According to RPBE//rev-vdW-DF2, the reaction O2* → 2 O* on Si-terminated Mo3Si(110) precovered with 17.0 O per nm² (1.35 nm² cell) (remark: the surface itself rearranges; the layer rearranges into a lower form than its reference; an adsorbed state may be short-lived; it may split as it lands; the layer has a lower arrangement that the search missed; counts from the reactant's rearranged layer; the search may have missed a lower arrangement of the layer; may include a further rebuilding of the surface) has an activation energy from the adsorbed reactant of 0.62 eV.
At the HSE06 level, interstitial Ar in zinc blende ZnSe [F-43m] (remark: the carriers may be the host's own; a lower state may be missing; this method missed its lab check) shows a maximum stable charge state of 2 e and a q_min (lowest stable charge state) of 0.00 e.
According to r2SCAN with half a core hole, an O atom (of a hydroxyl; neighbours Ga at 1.91 Å (which has 5 O), Zn at 1.94 Å (4 O); H at 0.975 Å; 0.97 Å from the defect) at interstitial H (charge +1; as a hydroxyl; nearest metals Zn at 2.3 Å, Ga at 2.4 Å, Ga at 2.9 Å, Zn at 3.0 Å and Ga at 3.1 Å) in amorphous Ga-Zn oxide (Ga:Zn = 2:1) (remark: such values missed their lab check; a learned potential made the glass; includes a lasting rearrangement of the glass) has an O K-edge absorption onset shift relative to the same atom without the defect of 2.07 eV and a shift in the center of gravity of the O K-edge absorption relative to the same atom without the defect of 1.24 eV.
According to HSE06-D3(BJ)//r2SCAN+rVV10, the reaction O-H* + O-Zr(OH)3* → (O)2Zr(OH)2* + H2O (condensation; following O-H* + ZrCl4 → O-ZrCl3* + HCl and then O-ZrCl3* + H2O → O-ZrCl2(OH)* + HCl and then O-ZrCl2(OH)* + H2O → O-ZrCl(OH)2* + HCl and then O-ZrCl(OH)2* + H2O → O-Zr(OH)3* + HCl; the grafted Zr is bonded to one O and one OH of the surface) on amorphous SiO2 with 4.1 OH per nm² (1.45 nm² cell) (remark: not checked against measurements; may be largely strain; one patch of a glass that a learned potential made) has a ΔE_rxn (to separated products) of 0.46 eV, a reaction energy with the products still adsorbed of 0.03 eV and an energy of desorption of the volatile reaction product of 0.43 eV.
At the r2SCAN+rVV10 level, an O atom (bonded to Ru, and to P of the surface; one of 2 alike) of intact adsorbed RuO4 on clean (110)-oriented InP surface (coverage 0.68 per nm²) (remark: partly dissociated, with a bond stretched by over 18%; at best metastable, as a reacted form is lower) shows an O–Ru bond length of 2.10 angstrom, an adsorbate–surface O–P bond length of 1.58 angstrom and a height above the topmost non-hydrogen atom of the adsorbate-free surface of 1.1 angstrom.
According to harmonic transition-state theory on rev-vdW-DF2, the reaction TiCpCl2* → TiCpCl* + Cl* on Si/Ti-terminated C54-TiSi2(131) (axes a < b < c) (remark: this method missed its lab check on barriers) has a decadic logarithm of the forward rate coefficient in s⁻¹ at 200 °C of 6.6, a decadic logarithm of the forward rate coefficient in s⁻¹ at 300 °C of 7.7, a decadic logarithm of the forward rate coefficient in s⁻¹ at 400 °C of 8.5 and a base-10 logarithm of the per-site reverse rate constant in s⁻¹ at 300 °C and unit coverages of 4.9.
At the r2SCAN level, an In atom (bonded to 6 O at 2.12 to 2.32 Å) in amorphous In-Ga-Zn oxide (In:Ga:Zn = 2:1:3) (defect-free, quenched sample 7) (remark: such values missed their lab check, which had only other elements; a learned potential made the glass) shows a QCC C_Q for In-115 of 82 MHz and an EFG asymmetry parameter η of 0.50.
At the HSE06 on r2SCAN geometries level, an O atom (bonded to 1 In and 2 Ga; 3.57 Å from the defect) at an O vacancy (charge +2; the missing O was bonded to 1 In and 2 Ga; nearest metals Ga at 2.1 Å, In at 2.1 Å, Ga at 2.6 Å, Ga at 3.0 Å and In at 3.5 Å) in amorphous InGaZnO_x (In/Ga/Zn molar ratio 1/4/1) (remark: such values missed their lab check; a learned potential made the glass) shows a C_Q(¹⁷O) of 4.75 MHz.
According to DD-PBE0 on HSE06 geometries, O replacing P paired with Si replacing Ga in zinc blende GaP [F-43m] (charge -1, spin 1/2, about C1 symmetry, nucleus: P with 4 Ga at 2.35 to 2.57 Å, 5.22 Å from the atom with the most spin) (remark: this charge is never the stable one; the isotropic part lacks core polarization) has an isotropic ³¹P hyperfine coupling constant of 294 MHz and a ³¹P anisotropic hyperfine coupling constant b (A∥ = a + 2b) of 9.05 MHz.
At the B3LYP-D4/C-PCM level, transition state no. 3 for the aqueous cleavage of the Zr-O bond in the Zr(OH)3-OZr(OH)3 cluster model of ZrO2 by H2O2 (O-O bond not cleaved) (3 further explicit waters, etchant at 1 mol/L, a path on which the metal first binds the new group; at this point: Zr-O forms, Zr-O breaks and H transfer) shows a Zr–O(leaving group) distance of 2.906 angstrom, an imaginary-mode frequency νi (magnitude) of 84 1/cm, a forming Zr–O bond distance of 2.315 angstrom and an angle θ between the incipient bond and the bond to the leaving group (LG) of 55 °.
At the r2SCAN level, an O atom (bonded to 2 In and 2 Ga; 2.23 Å from the defect) at an O vacancy (charge +2; the missing O was bonded to 1 In and 2 Ga; nearest metals In at 2.2 Å, Ga at 2.4 Å, Ga at 2.8 Å, In at 2.9 Å and In at 3.4 Å) in amorphous In-Ga-O with In:Ga = 1:1 (remark: not checked against measurements; a learned potential made the glass; includes a lasting rearrangement of the glass; without the cell's charged background, about 0.2 eV higher per unit of positive charge; with the core hole its sign may differ) shows an initial-state contribution to the O 1s binding energy shift from the average over O atoms in the defect-free film of 0.24 eV and an initial-state O 1s core-level binding energy shift relative to the same atom in the defect-free structure of 0.34 eV.
According to r2SCAN ΔSCF on r2SCAN+rVV10 geometries, an O atom (bonded to S) of intact adsorbed MeSO3H on bare (110)-oriented tungsten surface (coverage 0.88 per nm²) (remark: its lab check passed, but had no case like this; at best metastable, as a reacted form is lower; a charge-transfer final state, so the main line may lie higher) has an O 1s core-level binding energy (CLBE, Fermi-level reference, aligned to one measured peak) of 532.56 eV.
According to r2SCAN+rVV10, a single Pt adatom on Au(111) has a nearest-neighbour distance to Au at the saddle point for the most facile hop of 2.56 angstrom, a perpendicular height at the transition state for the most favourable hop, referenced to the clean surface's highest atom of 1.80 angstrom, an atoms-in-molecules (AIM) charge at the saddle point of the minimum-barrier hop of -0.15 e and a magnitude of the adatom's Hirshfeld spin moment at the transition state of the lowest-barrier hop of 0.00 μ_B.
At the rev-vdW-DF2 level, CH3C(CH3)CH3(ads) on RuAl(110) with Al/Ru termination (remark: this method missed its lab check; some starts fell apart, so it may be short-lived) shows a ΔE_form (ref. CH4(g) and H2(g)) of 2.18 eV.
At the r2SCAN+rVV10 level, the reaction SnCl3* + H* → SnCl2* + HCl(g) (elimination from an adsorbed fragment; the group's Cl leaves with the other site's H) at the two atoms of one dimer (Ge-SnCl3 and Ge-H) on H/Ge(001)-(2×1), H-covered everywhere but the reaction site (2.56 nm² cell) (remark: the path's product lies well above the lowest; the surface rearranged as it relaxed) shows a zero-point vibrational energy (ZPVE) correction to the reaction energy for forming the separated products of -0.06 eV.
At the r2SCAN level, ordered Os-for-Mo substitution (1 per 16 Mo sites) in Mo [Im-3m] (neutral Mo15Os cell of symmetry Pm-3m, in tension along [100], other stresses relaxed) shows a true stress in tension at 1% strain of 3.72 GPa, a true stress in tension at 2.5% strain of 9.08 GPa, a true stress in tension at 5% strain of 17.0 GPa, a true stress in tension at 7.5% strain of 23.0 GPa, a true stress in tension at 10% strain of 27.1 GPa and a true stress in tension at 11.2% strain of 28.1 GPa.